First-principles data

Ti substituting for Nb (site 1 of 2) in Nb3Ni5Sb5 (space group C2) (1 in 6) was studied in HSE06 hybrid DFT, where its ΔE_sub equals -0.25 eV.